| Formula | Space group | Theory | Enthalpy of formation [eV per atom] |
|---|---|---|---|
| Ta$_{2}$Ge | Pnma | r2SCAN | -0.4 |
| Ni2Ga3Ge | R3m | r2SCAN | -0.3 |
| Ba$_{2}$AgZn$_{3}$ | Cm | r2SCAN | -0.2 |
| Sc$_{15}$W$_{16}$MoN$_{48}$ | P1 | r2SCAN | -1.1 |
| Fe$_{3}$Pt$_{4}$Ag | P4/mmm | r2SCAN | -0.3 |
| Zr2RuGa3 | P63/mmc | r²SCAN+rVV10 | -0.7 |
| CIF3 | Cmce | r²SCAN+rVV10 | -1.3 |
| Ti2GeSi3 | Pmmn | PBEsol | -0.6 |